Calculated properties

Within r2SCAN on r2SCAN+rVV10 geometries, the reaction P=O + HCl → P(Cl)-OH of one molecule with one P=O bond in Si₃₂P₄O₇₄ model of phosphosilicate glass with one phosphorus atom per eight silicon atoms (arithmetic mean across 3 typical bonds) (remark: barely checked against measurements; the glass is a bond-switching model; probably about 0.2 eV too low, to judge by coupled cluster on molecules; many such bonds gave no path) is found to have a transition-state energy (relative to the free gas and the empty glass) of 1.51 eV and an activation barrier (from the molecule's lowest state beside the bond) of 1.49 eV.
Within rev-vdW-DF2 on r2SCAN+rVV10 geometries, the reaction Al-O + H2 → Al-H + H-O of one molecule with one Al-O bond in glassy Al₂SiO₅ (one representative scissile bond (1.87 Å), attacked Al centre bound to 5 O, leaving-group O bound to 4 Al at 84°, 123° and 138° to the scissile bond) (remark: barely checked against measurements; a learned potential made the glass; probably about 0.2 eV too low, to judge by coupled cluster on molecules; the search is unsure in glasses with a metal) is found to have a transition-state energy (relative to the free gas and the empty glass) of 2.81 eV and an activation barrier (from the molecule's lowest state beside the bond) of 2.50 eV.